DFT results

(10-10) Cu2AgSrSb2 surface (space group P-3m1, no. 164), 15.2 Å thick layer; r²SCAN; surface energy σ 0.74 J/m²
MgRhSi2 (space group Cmcm), neutral Si vacancy, 32-atom cell; GGA-PBEsol; D(E) averaged from about 0.4 eV below to about 0.4 eV above EF 0.309 states/eV per atom